[GGA-PBEsol] AlB2-type ScB2 (P6/mmm): C13 = 76.39 GPa, C33 = 381.8 GPa, C44 = 195.2 GPa, ν (Hill average) = 0.121, polycrystalline P-wave velocity = 11.21 km/s, shear sound speed (polycrystalline) = 7.362 km/s
[GGA-PBEsol] AlBP2 (R3m), +0.8% uniaxial strain along [0001]: strain averaged over the two transverse directions = -0.166 %
[GGA-PBEsol] GaBP2 (P3m1) (remark: doubtful: the gap is so narrow that the bands may be inverted): electron effective mass m* = 0.31 m_0
[GGA-PBEsol] PbF2 (Fm-3m): cell length a = 5.892 Å, D_calc = 7.963 g/cm^3, ⟨dNN⟩ = 2.551 Å, d_min(F–first shell) = 2.551 Å, longest F–X distance (X = first-shell neighbor) = 2.551 Å; vs expt.: a = 5.927 Å (β, fluorite type), density = 7.75 g/cm³ (cubic)